Calculated properties

r2SCAN with HSE06 band edges run on yttrium carbonate (space group I213), Y(i), in the growth that favours it most (remark: further charges may be stable) finished: formation energy with Fermi level at valence band top (charge +3) = -7.32 eV, formation energy with Fermi level at valence band top (charge +2) = -2.73 eV, formation energy with Fermi level at valence band top (charge +1) = 1.46 eV, formation energy with Fermi level at valence band top (charge 0) = 7.10 eV, formation energy with Fermi level at valence band top (charge -1) = 12.84 eV, formation energy with Fermi level at valence band top (charge -2) = 19.54 eV
r2SCAN+rVV10 run on Rb2CaMgBr6 (space group Fm-3m) finished: energy above hull = 25 meV/atom, cohesive energy = 3.47 eV/atom, density = 3.66 g/cm³
HSE06 run on hexagonal lanthanum oxide (space group P-3m1), Si(La)–Hf(La) center (remark: the host may rearrange around Hf_La–Si_La(+5); another spin is within 0.1 eV) finished: net spin moment (charge +5) = 3 μB
r2SCAN with HSE06 band edges run on CZTSe (space group I-42m), Li(Zn), in the growth that favours it most finished: formation energy with Fermi level at valence band top (charge 0) = 0.58 eV, formation energy with Fermi level at valence band top (charge -1) = 0.63 eV